Within PBEsol, GeNiSi [F-43m] (-2% biaxial strain in the (001) plane) is found to have a volume per atom of 14.0 A^3/atom.

Within LDA, antifluorite K$_{2}$Te (remark: doubtful) is found to have a hole effective mass (harmonic mean over directions) of 7.635 m0.

NiO [R-3m] (+2.4% uniaxial strain along [0001], other dimensions held) was studied in PBEsol, where its net spin moment equals 0.00 μB/atom.

Within PBE, DyCr$_{2}$BP [Cmcm] is found to have a cell parameter a of 3.767 Å, a length of lattice vector b of 10.45 Å and a c of 7.116 Å.